DFT results

We ran r2SCAN on r2SCAN+rVV10 geometries on an N atom (in C8H26N4Sn; bonded to 2 C and Sn; accepting an H bond from O) of reacted Sn(NMe2)4 (turned into C8H26N4Sn (with H2 from the slab, on Ge)) on OH/H-terminated Si0.5Ge0.5(100) (OH on Si and H on Ge of each dimer, alternating sides along the row) (coverage 0.82 per nm²) (remark: one random arrangement of the alloy; other products may be lower) and found that its Bader charge of N (ground state) is -1.26 e, its Bader charge of N (with the core hole, counting its charge) is -1.19 e and its adsorbate's gain of Bader electrons with the core hole (which overstates the charge transfer) is 0.31. We ran DFT-r2SCAN on N on P's site next to O on P's site in zinc-blende InP (space group F-43m) (charge -1, atom: N with 4 In at 2.20 to 2.34 Å, part of the defect) and found that its Bader charge of N (ground state) is -1.25 e. We ran DFT-r2SCAN on the Hf–N complex (Hf_Y–N_O) in cubic yttrium oxide (space group Ia-3) (charge 0, on the Y site with 6 O at 2.25 to 2.33 Å, atom: N with 1 Hf at 2.03 Å and 3 Y at 2.27 to 2.35 Å, part of the defect) and found that its Bader charge of N (ground state) is -1.82 e. When an N atom (in a molecule with no bond to the surface; bonded to 2 C and Zr; accepting an H bond from N; one of 4 alike) of intact adsorbed Zr(NMe2)4 on β-Si3N4(0001) surface with 6.0 NH2 and 6.0 NH groups per nm² (coverage 0.67 per nm²) is calculated with r2SCAN on r2SCAN+rVV10 geometries, the Bader charge of N (ground state) is -1.31 e, the Bader charge of N (with the core hole, counting its charge) is -1.21 e, the adsorbate's gain of Bader electrons with the core hole (which overstates the charge transfer) is 0.07 and the range of the initial-state N 1s shifts over the like atoms (highest less lowest) is 0.43 eV.